Calculated properties

KCr3TaO9 (Pmn2_1)
functional: r²SCAN
magnetization M: 0.4 μ_B/atom

Al3InP4 (P-43m), -0.5% uniaxial strain along [001]
functional: B3LYP
computed E_gap: 3.0 eV

Hf2Zr3TaN6 (P3m1), ε_biax = -1.5% in the (0001) plane
functional: AM05
DOS within ~0.4 eV of E_F: 0.289 states/eV per atom
strain energy per atom: 9.728 meV atom⁻¹
mean in-plane stress (negative in compression): -9.354 GPa

CdHgCl2Br2 (P21/m), +1.6% uniaxial strain along [010]
functional: PET-OMat-S+D3(BJ) (machine-learned potential)
remark: doubtful: this method may have relaxed the cell to another structure than the given one
V/N: 29 Å^3/atom

Sr3Co2O5Br2 (I4/mmm)
functional: GGA-PBEsol
formation energy: -2.0 eV atom⁻¹

La2ScAlO6 (I4/m), ε_biax = +2% in the (001) plane
functional: MACE-MPA-0 (machine-learned potential)
V/N: 13 Å^3/atom

Sr2MnIn2O6 (I4/mmm)
functional: PBE+U
computed k-mesh bandgap (can be wider than the actual bandgap, values under 0.1 eV given as 0): 0.00 eV

HfGeSi2O8 (Pmmm)
functional: SevenNet-0 (machine-learned potential)
bulk modulus B_0: 244 GPa